Simulation summary

When CaPt3O6 (Cmmm) is calculated with r²SCAN, the D_calc is 10.08 g/cc, the decomposition energy (negative if stable) is -37 meV per atom and the cohesive energy is 4.86 eV per atom.
When K4SrU3O12 (Im-3m) is calculated with r²SCAN, the D_calc is 5.80 g/cc, the decomposition energy (negative if stable) is -9 meV per atom and the cohesive energy is 5.82 eV per atom.
When BaFe₂O₄ (I4̄, No. 82) is calculated with r²SCAN+U, the D_calc is 4.30 g/cc and the decomposition energy (negative if stable) is 50 meV per atom. When BaFe2O4 (hexagonal, P63/mmc) is measured, the density is 4.78 g/cm³ (298 K, X-ray).
We ran PBEsol on CuO₆P₂ (C2/c, No. 15) and found that its D_calc is 3.29 g/cc.